{"compound": "otherwise H-terminated Si(001)-2×1", "system": "band of the Si-H stretch of SiH bonded to three Si (one mode per cell) beside the reacting site before the step H2O(g) → OH* + H* (at the two atoms of one dimer (bare Si and bare Ge)), 2.4 nm² cell", "method": "PBEsol", "remark": "not checked against measurements", "absolute IR intensity A per cell (E-field perpendicular to the surface) [km/mol]": 14}
{"compound": "hydroxylated α-cristobalite SiO2(101) (single silanols, 4.9 OH/nm²)", "system": "band of the rock of CH3 bonded to C (mixed with the rock of CH2 bonded to C and O; the highest in wavenumber of 3 such; 3 modes per cell) at the reacting site after the step O-H* + Hf(OEt)4 → O-Hf(OEt)3* + EtOH, 1.6 nm² cell", "method": "PBEsol", "remark": "not checked against measurements; the product may have lower forms", "absolute IR intensity A per cell (E-field perpendicular to the surface) [km/mol]": 16}
{"compound": "hydroxylated monoclinic ZrO2(-111) slab carrying 4.5 bridging OH groups per square nanometer", "system": "band of the Zr-O stretch of O bonded to Mo and Zr (mixed with the antisymmetric Zr-O stretch of O bonded to Mo and three Zr; Mo-O stretch of O bonded to Mo and three Zr; one mode per cell) at the reacting site after the step O-H* + MoO2Cl2 → O-MoO2Cl* + HCl, 1.3 nm² cell", "method": "PBEsol", "remark": "not checked against measurements; the product may have lower forms; less sure, as it couples to atoms that were held; rough, from few k-points", "sum of the two in-plane components of the infrared intensity per cell [km/mol]": 200}
{"compound": "bare Ru(0001)", "system": "band of the W-F stretch of F bonded to Ru and W (mixed with the skeletal bend at W bonded to five F and three Ru; the lower in wavenumber of 2 such; one mode per cell) at the reacting site before the step WF5* → WF4* + F* (earlier: WF6 dissociates at its bond to F), 1.0 nm² cell", "method": "rev-vdW-DF2", "remark": "not checked against measurements", "absolute IR intensity A per cell (E-field perpendicular to the surface) [km/mol]": 0.0}